Calculated properties

When cubic AgNi2Ge (space group #225) is calculated with MACE-MPA-0 (machine-learned potential), the C11 is 138.8 GPa, the C12 is 143.9 GPa and the C44 is 2.90 GPa. Experimentally, MgSe (Fm-3m) has an electronic permittivity of 5.95 (rock-salt) and a refractive index of 2.48 (halite type, at 589 nm). We ran r2SCAN on rock salt magnesium selenide and found that its average high-frequency dielectric constant is 5.759, its n∞ (orientational average) is 2.400 and its Δn (ne − no) is 0.000.